Formula & Symmetry & System & Method & Remark & Surface energy γ [J/m^2] \\
\hline
Sr3B2N4 & Pm-3m & (100) surface & r²SCAN & may be polar & 1.10 \\
Sn2Nb2Se4Cl3 & R3 & (0001) facet & r²SCAN+rVV10 & - & 0.09 \\
GeNb2Te4 & P-1 & (001) facet & r²SCAN+rVV10 & - & 0.17 \\
Ag3TaTe4 & Pm & (110) facet & r²SCAN & perhaps lowered by a distortion & 0.10 \\